First-principles data

Sb2SeTe2 (No. 6), two-dimensional structure, 1 monolayer; PBE+D3(BJ); ΔHf: -0.09 eV/atom
Al2C4Nb3Ti3 (No. 156); LDA; ΔHf: -0.76 eV/atom
beta-tridymite silicon(IV) oxide; rSCAN (remark: doubtful: it includes the strain energy of another functional's geometry); ΔHf: -3.05 eV/atom [measured: SiO2 (α-tridymite): formation enthalpy = -909.06 kJ/mol (298 K)]
Co3Pd2 (C2/m); SevenNet-0 (machine-learned potential); ΔHf: 0.07 eV/atom
HfZrCl8 (P2); PET-OMat-S (machine-learned potential) (remark: doubtful: it includes the strain energy of another functional's geometry); ΔHf: -2.03 eV/atom
Al2AsP (No. 6); r2SCAN; ΔHf: -0.69 eV/atom
Pd2AgSn2 (P3m1); PET-OMat-S (machine-learned potential); ΔHf: -0.37 eV/atom
yttrium monochloride (No. 166); r²SCAN+rVV10 (remark: doubtful: it includes the strain energy of another functional's geometry); ΔHf: -1.75 eV/atom
InGaO2 (P3m1); PBE+D3(BJ); ΔHf: -1.33 eV/atom
BaGe3 (No. 194); PBE (remark: doubtful: it includes the strain energy of another functional's geometry); ΔHf: -0.34 eV/atom
Al3In2BN6 (P1); r2SCAN (remark: doubtful: it includes the strain energy of another functional's geometry); ΔHf: -0.92 eV/atom
K2NbO6Ta (No. 225); LDA; ΔHf: -2.99 eV/atom
BrCl3Sb4Sn8 (No. 166); MACE-MPA-0 (machine-learned potential); ΔHf: -0.31 eV/atom
Hf2S8TiZr (No. 10); PBE (remark: doubtful: it includes the strain energy of another functional's geometry); ΔHf: -1.55 eV/atom
Ta2WNbMo2C3N3 (Cm); PBEsol; ΔHf: -0.64 eV/atom
ScAlO3 (R32); SCAN (remark: doubtful: it includes the strain energy of another functional's geometry); ΔHf: -3.57 eV/atom
B2InMn2 (No. 65); PET-OMat-S (machine-learned potential); ΔHf: -0.19 eV/atom
AlIn (No. 123); SCAN (remark: doubtful: it includes the strain energy of another functional's geometry); ΔHf: 0.13 eV/atom
NiSiV (No. 216); MACE-MPA-0 (machine-learned potential); ΔHf: -0.33 eV/atom
CrN6Ti4W (No. 12); LDA (remark: doubtful: it includes the strain energy of another functional's geometry); ΔHf: -1.62 eV/atom
C3Hf4N3Zr2 (No. 12); PBE (remark: doubtful: it includes the strain energy of another functional's geometry); ΔHf: -1.21 eV/atom
GeLaO8SiTa (No. 119); PBE; ΔHf: -2.58 eV/atom
CTaTi (No. 160); PBEsol; ΔHf: -0.62 eV/atom
monoclinic technetium(IV) oxide; PBEsol; ΔHf: -1.62 eV/atom [measured: formation enthalpy = -433 kJ/mol (monoclinic)]
Pb2SSe (No. 166); PBE; ΔHf: -0.56 eV/atom
GeO4Si (No. 186); SCAN (remark: doubtful: it includes the strain energy of another functional's geometry); ΔHf: -2.32 eV/atom
GaIn3Se2Te2 (No. 8); PBE+D3(BJ); ΔHf: -0.37 eV/atom
Cu3Se3TaTe (No. 160); PET-OMat-S+D3(BJ) (machine-learned potential); ΔHf: -0.36 eV/atom
WTiO4 (P2/c); PBE; ΔHf: -2.41 eV/atom
Sn2GeSiO8 (P-1); PBEsol; ΔHf: -1.98 eV/atom
Cu3SSe3Ta (No. 160); PET-OMAD-S+D3(BJ) (machine-learned potential); ΔHf: -0.44 eV/atom
C4GeSi6Sn (No. 1); MACE-MPA-0 (machine-learned potential); ΔHf: 0.22 eV/atom